TiRuIrAl, (110)-cut slab, about 11 Å thick, with gallium in place of the outermost aluminum by PBEsol => nearest-neighbor distance averaged over all atoms 2.553 Å, out-of-plane distance between the outermost atoms 8.962 Å, substituent–host nearest-neighbor distance in the film 2.596 Å